Calculated properties

one added water molecule (whole or as two hydroxyls) in amorphous InGaZnO4 (cooled at 3 K/ps), at a site beside a void where it rests at charge 0 as two hydroxyls, with O bonded to Ga at 1.91 Å, Zn at 2.01 Å, Zn at 2.09 Å, and O bonded to Ga at 2.01 Å, In at 2.26 Å | HSE06 (relaxed in HSE06) (remark: a learned potential made the glass; not checked against measurements, and a related check on crystals missed; one site in one model) | energy of the hydroxyl pair with respect to the undissociated molecule: -1.18 eV